Calculated properties

Ba2Mg3Ag (space group R-3m), Cs replacing Ba, 1-in-8 replacement; DFT (PBEsol); density of states within about 0.4 eV of the Fermi level 0.847 states/eV per atom
Sr3Ag2 (space group R-3); HSE06 hybrid DFT; density of states within about 0.4 eV of the Fermi level 0.628 states/eV per atom
CoNiCu2 (space group P-6m2), Zn replacing Co, 25% Zn substitution; r2SCAN+rVV10; density of states within about 0.4 eV of the Fermi level 0.729 states/eV per atom; spin polarisation near the Fermi level -47.66 %; net spin moment of the cell 6.846 μB; largest spin moment on one atom 1.928 μB
LaPtGe3 (space group P2/m), Al substituting for Ge (site 2 of 3), 8.33% Al; HSE06 hybrid DFT; density of states within about 0.4 eV of the Fermi level 0.272 states/eV per atom
Ni3Sn-type Ti3In, Sc replacing Ti, 1-in-18 replacement; r2SCAN+rVV10; density of states within about 0.4 eV of the Fermi level 1.158 states/eV per atom
Y3PtIn5 (space group P31m), Hg replacing In (9-fold site), 1-in-15 replacement; HSE12s; density of states within about 0.4 eV of the Fermi level 0.260 states/eV per atom
CaCu5-type YCo5; DFT (PBEsol); density of states within about 0.4 eV of the Fermi level 1.455 states/eV per atom; spin polarisation near the Fermi level -66.80 %; largest spin moment on one atom 1.459 μB; vs expt.: ordered moment 1.72 μB (CaCu5 type, for Co, 3g site, neutron diffraction)
Ca2MgCu4Si3 (space group C222), Ti replacing Ca, 1-in-6 replacement; DFT-LDA; density of states within about 0.4 eV of the Fermi level 0.442 states/eV per atom
CaRhZn (space group C2/m), neutral missing Ca atom, 36-atom host supercell; DFT (PBEsol) (remark: doubtful: it relaxed to a cell whose proportions differ from the given one's by over 8%); density of states within about 0.4 eV of the Fermi level 0.569 states/eV per atom
Sn4Ge3Si3 (space group Imm2); BLYP; density of states within about 0.4 eV of the Fermi level 0.084 states/eV per atom
Sc4NiCu2Ga (space group R-3m), neutral Ni-on-Ga antisite, 32-atom cell; HSEsol; density of states within about 0.4 eV of the Fermi level 0.516 states/eV per atom
Au2In2BiSb (space group P-4m2), Sn replacing In (site 1 of 2), 25% Sn substitution; vdW-DF3-opt2; density of states within about 0.4 eV of the Fermi level 0.443 states/eV per atom
BaSrPd2Ga2 (space group P-3m1); vdW-DF-C09; density of states within about 0.4 eV of the Fermi level 0.708 states/eV per atom
Sc2ZrO (space group Cmmm), neutral Sc vacancy, 36-atom cell; HISS; density of states within about 0.4 eV of the Fermi level 0.617 states/eV per atom
Fe2B (space group I4/mcm), Mo replacing Fe, 1-in-16 replacement; r2SCAN meta-GGA; density of states within about 0.4 eV of the Fermi level 0.516 states/eV per atom; spin polarisation near the Fermi level -27.64 %; net spin moment of the cell 31.6 μB; largest spin moment on one atom 2.436 μB
Hf6Zr2N (space group Fm-3m), W replacing Hf, 1-in-24 replacement; HSE06 hybrid DFT; density of states within about 0.4 eV of the Fermi level 0.800 states/eV per atom
Sc3O (space group P6_3/mcm), neutral C at an interstitial site, 24-atom host supercell; HISS; density of states within about 0.4 eV of the Fermi level 0.647 states/eV per atom
ordered Ba1.5Ca0.5Mg (space group P4/mmm); r2SCAN meta-GGA; density of states within about 0.4 eV of the Fermi level 1.083 states/eV per atom
Pd3Au2In2 (space group R-3m), Co substituting for Au, 1 in 8; r2SCAN+rVV10; density of states within about 0.4 eV of the Fermi level 0.344 states/eV per atom; spin polarisation near the Fermi level -4.76 %; net spin moment of the cell 2.067 μB; largest spin moment on one atom 2.056 μB
Cu2Cr3TaS8 (space group P2/m), Co replacing Cu, 1-in-4 replacement; HSE06 hybrid DFT (remark: not the ground state); density of states within about 0.4 eV of the Fermi level 0.017 states/eV per atom; net spin moment of the cell 20 μB; largest spin moment on one atom 2.959 μB
Ru5NiAl6 (space group P4/mmm), Fe substituting for Ru (site 3 of 3), 1 in 20; AM05; density of states within about 0.4 eV of the Fermi level 0.648 states/eV per atom; spin polarisation near the Fermi level -7.68 %; largest spin moment on one atom 1.964 μB
TaFeB4 (space group P6/mmm), neutral missing Ta atom, 24-atom host supercell; DFT (PBEsol); density of states within about 0.4 eV of the Fermi level 0.521 states/eV per atom
Ag4Ni5 (space group C2/m); DFT (PBEsol); density of states within about 0.4 eV of the Fermi level 1.212 states/eV per atom; spin polarisation near the Fermi level -44.05 %; largest spin moment on one atom 0.495 μB
Ir2Ni (space group Pnma); DFT (PBEsol); density of states within about 0.4 eV of the Fermi level 1.338 states/eV per atom
Sr3BiO6 (space group R-3); DFT-LDA; density of states within about 0.4 eV of the Fermi level 1.043 states/eV per atom
Y10In3Te3 (space group P-62m), S substituting for Te, 1 in 6; r2SCAN+rVV10; density of states within about 0.4 eV of the Fermi level 0.670 states/eV per atom
Nb8C3N5 (space group Amm2), Cl replacing C (site 2 of 3), 1-in-6 replacement; r2SCAN meta-GGA; density of states within about 0.4 eV of the Fermi level 0.331 states/eV per atom
MgAu4Zn2Al (space group R-3m), Pb substituting for Al, 1 in 4; HSE06 hybrid DFT; density of states within about 0.4 eV of the Fermi level 0.225 states/eV per atom
PrCu2Ge2 (space group I4/mmm), neutral missing Pr atom, 25-atom host supercell; PBEsol+SOC; density of states within about 0.4 eV of the Fermi level 1.230 states/eV per atom; net spin moment of the cell 8.263 μB; largest spin moment on one atom 1.874 μB; largest orbital moment on one atom, in size 1.555 μB
Sc2Pt3Al (space group R-3m), neutral O interstitial, 24-atom cell; HSE06 hybrid DFT; density of states within about 0.4 eV of the Fermi level 0.323 states/eV per atom
Mg4HfZr3Rh4Ga4 (space group P-43m); HSE06 hybrid DFT; density of states within about 0.4 eV of the Fermi level 0.356 states/eV per atom
MnNi6Zn (space group P4/mmm); DFT (PBEsol); density of states within about 0.4 eV of the Fermi level 1.191 states/eV per atom; spin polarisation near the Fermi level -3.20 %; largest spin moment on one atom 2.932 μB